Simulation summary

Calculations on a (110)-oriented surface of VCo in Pm-3m, No. 221 with r2SCAN+rVV10 yield a work function of 4.49 eV.
With DFT-r2SCAN, we obtain for the (331) surface of Co2HfAl in Fm-3m a work function of 3.86 eV.
With r2SCAN+rVV10, we obtain for a (010)-oriented surface of Ag$_{3}$BiCl$_{7}$ in Cm, No. 8 a work function of 6.59 eV.
With DFT-r2SCAN, we obtain for a (110)-oriented surface of eta-Mn$_{3}$N$_{2}$ a work function of 3.54 eV.
With DFT-r2SCAN, we obtain for the (10-12) surface of Sc2GaVN2 in P63/mmc a work function of 3.42 eV.
Calculations on a (001)-oriented surface of WB$_{4}$ in Immm, No. 71 with DFT-r2SCAN yield a work function of 5.22 eV.
Calculations on a (110)-oriented surface of LiCo$_{2}$Si in Fm-3m, No. 225 (no spin) with DFT-r2SCAN yield a work function of 3.87 eV.
With r2SCAN+rVV10, we obtain for the (10-1) surface of Ti2MnNiSi2 in P21/m a work function of 4.12 eV.
Calculations on a (010)-oriented surface of YCrRu in Imma, No. 74 with DFT-r2SCAN yield a work function of 3.55 eV.
With DFT-r2SCAN, we obtain for a (102)-oriented surface of Nb$_{3}$Al in P4/mmm, No. 123 a work function of 4.49 eV.
With DFT-PBEsol, we obtain for the (210) surface of Cr2P in Pnma a work function of 4.66 eV.
Calculations on a (111)-oriented surface of YAlB$_{4}$ in P4/mmm, No. 123 with DFT-r2SCAN yield a work function of 3.75 eV.
Calculations on a (100)-oriented surface of rutile NbO$_{2}$ with DFT-r2SCAN yield a work function of 4.93 eV.
Calculations on the (332) surface of MnFe8 in I4/mmm with DFT-r2SCAN yield a work function of 4.06 eV.
With DFT-r2SCAN, we obtain for a (011)-oriented surface of Ti$_{3}$ZnN in Cmcm, No. 63 a work function of 3.81 eV.
Calculations on a (100)-oriented surface of Sc$_{2}$ZrO in Cmmm, No. 65 with DFT-r2SCAN yield a work function of 3.53 eV.
With DFT-r2SCAN, we obtain for the (121) surface of TaNb4Fe4Si4 in I4/m a work function of 4.43 eV.
Calculations on a (110)-oriented surface of HfTi$_{2}$Cr$_{3}$Ge$_{3}$ in Pnma, No. 62 with DFT-r2SCAN yield a work function of 4.37 eV.
Calculations on orthorhombic Er1 Fe4 Si2 (130) in #58 with DFT-r2SCAN yield a work function of 4.14 eV.
Calculations on a (20-1)-oriented surface of ordered Sn$_{0.5}$Ge$_{0.5}$ in P2$_{1}$/m, No. 11 with DFT-r2SCAN yield a work function of 4.52 eV.
With r2SCAN+rVV10, we obtain for a (10-14)-oriented surface of ordered Ba$_{0.25}$Sr$_{0.75}$AgBi in P-3m1, No. 164 a work function of 3.38 eV.
With DFT-PBEsol, we obtain for a (12-32)-oriented surface of CoPd$_{3}$S in R-3c, No. 167 a work function of 4.99 eV.
With DFT-PBEsol, we obtain for a (20-21)-oriented surface of TiCrGe in P-62m, No. 189 a work function of 4.34 eV.
With r2SCAN+rVV10, we obtain for tetragonal Ca1 N1 Pm2 Tl1 (110) in #123 a work function of 2.30 eV.
With DFT-r2SCAN, we obtain for the (203) surface of Ti2TaC3 in Pnma a work function of 3.87 eV.
Calculations on a (102)-oriented surface of VMn$_{4}$B$_{3}$ in I4/mcm, No. 140 with DFT-r2SCAN yield a work function of 4.34 eV.
With DFT-r2SCAN, we obtain for the (110) surface of LiCuP2N4 in I-4 a work function of 5.10 eV.
With DFT-r2SCAN, we obtain for a (110)-oriented surface of Co$_{2}$Be in I4/mmm, No. 139 a work function of 4.75 eV.
With DFT-r2SCAN, we obtain for a (100)-oriented surface of V$_{4}$AlC$_{4}$ in I4/m, No. 87 a work function of 4.27 eV.
With DFT-r2SCAN, we obtain for a (203)-oriented surface of PtAuZnGa$_{3}$ in P4/nmm, No. 129 a work function of 4.39 eV.
Calculations on a (011)-oriented surface of MnCo in Imma, No. 74 with DFT-r2SCAN yield a work function of 3.95 eV.
With DFT-r2SCAN, we obtain for the (10-10) surface of Nb3Mn3BeSi2 in P-62m a work function of 3.93 eV.